Ca2AsH (space group P4/nmm) by HSE06 -> calculated energy gap 1.5 eV
monoclinic Ag1 Au1 Zn4 (space group C2/m) by r²SCAN -> reflectance dip wavelength 390 nm, minimum reflectance of the dip 70 %